First-principles data

Al<sub>3</sub>Ga<sub>2</sub>PAs<sub>4</sub> (Imm2) by mBEEF → effective mass of electrons 0.16 m_0
CoPdO<sub>2</sub> delafossite, palladium-site ruthenium (Ru<sub>Pd</sub>), 1 in 7 by DFT-PBEsol (remark: doubtful: differences from other cells or methods may come from unequal k-meshes, smearings or other settings) → maximum local spin moment 0.525 Bohr magnetons
(100) InPt<sub>5</sub> surface (C2/m), 9.2 Å film by HSEsol → E<sub>vac</sub> − E<sub>F</sub> 5.47 eV
Sc<sub>2</sub>GeS (R-3m), sulfur-site arsenic (As<sub>S</sub>), 1 in 7 by DFT-HSE06 (remark: doubtful) → ΔE<sub>sub</sub> 1.33 eV
V<sub>2</sub>PdS<sub>2</sub>Se<sub>4</sub> (C2/m), neutral palladium-on-sulfur antisite defect (Pd<sub>S</sub>), 27-atom cell by rVV10 → average displacement of first-nearest-neighbor atoms away from the defect site 0.045 Å, maximum atomic displacement in the host lattice 0.370 Å
Bi<sub>2</sub>In<sub>6</sub>Au (P2/m) by DFT (LDA) (remark: doubtful: it includes the strain energy of another functional's geometry) → ΔE<sub>f</sub> 0.00 eV per atom
Nb2Rh (I4/mcm), (100) surface, 12.4 Å film by DFT-r2SCAN → E<sub>vac</sub> − E<sub>F</sub> 3.84 eV
CaSr<sub>2</sub>SbBr<sub>3</sub> (P4/mmm), neutral strontium-on-calcium antisite defect (Sr<sub>Ca</sub>), 28-atom cell by DD-RSH-CAM → calculated largest gap near E<sub>F</sub> 2.879 eV, calculated energy gap between occupied and unoccupied states 2.879 eV